revPBE gives GeSi<sub>7</sub> (P-4m2) a minimum optical phonon frequency ω<sub>min</sub> at the Γ point (imaginary modes negative) of 103.1 cm⁻¹.

PET-OMat-S (machine-learned potential) gives Ta<sub>2</sub>Nb<sub>3</sub>P<sub>5</sub> (P-6m2) a minimum optical phonon frequency ω<sub>min</sub> at the Γ point (imaginary modes negative) of 82.81 cm⁻¹.

MACE-MPA-0 (machine-learned potential) predicts that Li<sub>4</sub>Rh<sub>2</sub>MgPb (R3m) has a minimum optical phonon frequency ω<sub>min</sub> at the Γ point (imaginary modes negative) of 57.72 cm⁻¹.

SevenNet-0 (machine-learned potential) predicts that Zr<sub>2</sub>CO (P6<sub>3</sub>/mmc) has a minimum optical phonon frequency ω<sub>min</sub> at the Γ point (imaginary modes negative) of 51.40 cm⁻¹.

PET-OMat-S (machine-learned potential) predicts that YZnFeO<sub>4</sub> (R3m) has a minimum optical phonon frequency ω<sub>min</sub> at the Γ point (imaginary modes negative) of 93.40 cm⁻¹.

PBEsol+D3(BJ) predicts that Ca<sub>2</sub>Cl<sub>3</sub>Br (P-6m2) has a minimum optical phonon frequency ω<sub>min</sub> at the Γ point (imaginary modes negative) of 14.36 cm⁻¹.

LAK predicts that a free-standing 2D crystal of tungsten(IV) sulfide (WS<sub>2</sub>) has a minimum optical phonon frequency ω<sub>min</sub> at the Γ point (imaginary modes negative) of 293.1 cm⁻¹.

PET-OMat-S (machine-learned potential) predicts that RuRhNiAl<sub>3</sub> (P4mm) has a minimum optical phonon frequency ω<sub>min</sub> at the Γ point (imaginary modes negative) of 116.3 cm⁻¹.

SevenNet-l3i5 (machine-learned potential) gives NaAgNb<sub>2</sub>O<sub>6</sub> (R3) a minimum optical phonon frequency ω<sub>min</sub> at the Γ point (imaginary modes negative) of 62.27 cm⁻¹.

PBEsol predicts that ScAlN<sub>2</sub> (P4/mmm) (+1.6% biaxial strain in the (100) plane, other dimensions held) has a minimum optical phonon frequency ω<sub>min</sub> at the Γ point (imaginary modes negative) of 95.40 cm⁻¹.

PBE gives B<sub>2</sub>PSb (P3m1) a minimum optical phonon frequency ω<sub>min</sub> at the Γ point (imaginary modes negative) of 141.2 cm⁻¹.

MACE-MPA-0 (machine-learned potential) predicts that RbNbNCl (P-6m2) has a minimum optical phonon frequency ω<sub>min</sub> at the Γ point (imaginary modes negative) of -156.8 cm⁻¹.